Crystal  Space group  Case  Method  Calculated E_g^dir [eV]  expt.
InGaP2  P3m1  (0001) plane strained biaxially by +2.4%, remaining dimensions unchanged  HSE06@PBE  1.113  unstrained Ga0.5In0.5P (alloy, F-43m): band gap 1.9 eV (298 K, direct, random alloy (disordered Ga/In))
GaAlSb2  R3m  -2.25% uniaxial strain parallel to [0001]  HSE06@PBE  0.605  -
In2GaAlN4  P3m1  (0001)-plane biaxial strain: -1%  HSE06@PBE  1.477  -
BaPbOS  R3m  +2% uniaxial strain along [0001]  DFT (PBE)  1.979  -